Simulation summary

compound & space group & case & method & remark & result \\
\hline
kesterite-type Cu2GeS4Zn & - & Ge-site Ru, sublattice concentration 1/4 & DFT-r2SCAN & - & lattice parameter along the a axis 5.297 angstrom; lattice parameter c 10.51 angstrom; average distance from the dopant site to its 4 nearest neighbors 2.247 angstrom; relative change in mean atomic volume -0.508 % \\
CuRh2Si & P4/mmm & neutral antisite Si on the Cu sublattice, 32-atom supercell, referenced to the pure elements & SevenNet-l3i5 (machine-learned potential) & - & energy of formation -1.4 eV \\
Ni2Pt & - & (010) thin film, around 11 Å in thickness & PBEsol+SOC & - & theoretical VBM–CBM gap 0.0 eV \\
orthorhombic InS & Pnnm & Nb substituting for In, 1 in 16 & vdW-DF-cx & doubtful: the moment doesn't fit the electron count, so bands are partly filled on this k-mesh & cell spin magnetic moment 1.106 μ_B; maximum atom-resolved spin moment 0.646 μ_B \\
S3SeSnTa & P3m1 & S-site P (site 2 of 3), sublattice concentration 1/12 & r²SCAN-L & doubtful: it includes the strain energy of another functional's geometry & ΔE_sub 1.9 eV \\
CoNi & C2/m & (001) face, 15.1 Å slab & mBEEF & - & work function Φ 4.5 eV \\
Sr3ScIn12 & P4/mmm & neutral Sr vacancy (site 2 of 2), 32-atom cell, from the pure elements & WC & doubtful: it includes the strain energy of another functional's geometry & energy of formation 2.4 eV \\
MoSi2 & Pnma & (001) face, 4.2 Å slab & PET-OMAD-S (machine-learned potential) & - & surface energy σ 2.7 J/m² \\
Hf3CSb & Cmcm & (100) surface, 3.5 Å film & DFT-PBEsol & - & surface energy σ 2.1 J/m² \\
HfCoAl2 & Cmcm & (001) surface, 16.5 Å film & DFT-HSE06 & - & theoretical VBM–CBM gap 0.0 eV \\
Ag2ClF2 & Fddd & - & r²SCAN+D3(BJ)-ATM & - & atomic volume 17 Å³/atom \\
AgIn3IrPdY3 & P3 & - & DFT-r2SCAN & - & electronic density of states near the Fermi level (within about 0.4 eV) 0.501 states/eV per atom \\
Ge2Si5Sn7 & Imm2 & Sn-site In (site 6 of 7), sublattice concentration 1/14 & DFT-HSE06 & doubtful: it includes the strain energy of another functional's geometry & ΔE_sub 0.1 eV \\
O4ScTa & P2/m & neutral antisite Ta on the Sc sublattice, 24-atom supercell & r²SCAN-L & - & cell spin magnetic moment 2 μ_B; maximum atom-resolved spin moment 0.550 μ_B \\
Cl5Fr2OTa & I4mm & (100) face, 3.5 Å slab & HISS & doubtful: it includes the strain energy of another functional's geometry & surface energy σ 0.1 J/m² \\
In4AlPAs4 & I-4m2 & Si substituting for As (next to 2 Al and 2 In), 1 in 12 & DFT-r2SCAN & - & lattice parameter along the a axis 4.217 angstrom; lattice parameter c 30.05 angstrom; average distance from the dopant site to its 4 nearest neighbors 2.520 angstrom; relative change in mean atomic volume 0.047 % \\
CsKMg2Sb2 & P4mm & neutral antisite Cs on the K sublattice, 24-atom supercell, referenced to the pure elements & DFT-r2SCAN & - & energy of formation -0.1 eV \\
CGa2La2Ru2 & - & (100) thin film, thickness t ≈ 13 Å (ordered-cell indices), In substitution at the outermost Ga sites & DFT-r2SCAN & - & theoretical VBM–CBM gap 0.0 eV \\
AgCuInPd2 & R3m & (11-20) face, 8.7 Å slab & N12 & doubtful: the cells may differ in a second way, such as a distortion that only some of them made, so their differences needn't come from the stated change & electronic density of states near the Fermi level (within about 0.2 eV) 0.423 states/eV per atom \\
CmPd3 & - & (111) thin film, ~7 Å thick, outermost Cm replaced by Pb & DFT (LDA) & doubtful & electronic density of states near the Fermi level (within about 0.2 eV) 0.444 states/eV per atom \\
B4CoFe6Mn & Cmm2 & neutral missing Fe atom (next to 4 B, 10 Fe and 1 Mn), 36-atom supercell & DFT-HSE06 & - & electronic density of states near the Fermi level (within about 0.4 eV) 0.255 states/eV per atom; spin polarization around the Fermi energy -15.69 %; cell spin magnetic moment 57.41 μ_B; maximum atom-resolved spin moment 3.439 μ_B \\
As2CoRh & P21/m & - & PET-OMat-S (machine-learned potential) & without LO-TO splitting & highest-frequency Γ mode without LO–TO splitting 274 1/cm \\
Li2Na2S3Se5V4 & Cm & - & DFT-PBEsol & - & theoretical VBM–CBM gap 0.4 eV \\
AlBaGaTe4 & P4/nbm & (100) face, 8.4 Å slab & DFT (LDA) & - & conduction band minimum below the vacuum level 3.9 eV \\
C4Si2Ta3Ti3 & P-3m1 & neutral interstitial C, 48-atom supercell & optB88-vdW & - & electronic density of states near the Fermi level (within about 0.4 eV) 0.330 states/eV per atom \\
AgCa2Mg3 & P63/mmc & (10-10) face, 10.5 Å slab & r²SCAN+D4 & - & work function Φ 3.1 eV \\
Cd5SSe2Te2 & Imm2 & - & SevenNet-l3i5+D3(BJ) (machine-learned potential) & - & K0 46 GPa \\
C4HfNbTi2 & Cm & (010) face, 7.8 Å slab & DFT-r2SCAN & - & work function Φ 3.8 eV \\
KBaSb & F-43m & (110) surface, 14.4 Å film & LAK & doubtful: it includes the strain energy of another functional's geometry & surface energy σ 0.4 J/m² \\
AgCu7 & Fmmm & Ag-site Li, sublattice concentration 1/4 & r²SCAN+SOC & - & electronic density of states near the Fermi level (within about 0.4 eV) 0.287 states/eV per atom \\
Pb2S3Sn2Te & P-1 & (100) face, 6.9 Å slab & r²SCAN+rVV10 & doubtful: the cells may differ in a second way, such as a distortion that only some of them made, so their differences needn't come from the stated change & surface energy σ 0.7 J/m² \\
Co5IrSc6 & Cmmm & - & DFT-HSE06 & - & theoretical VBM–CBM gap 0.0 eV \\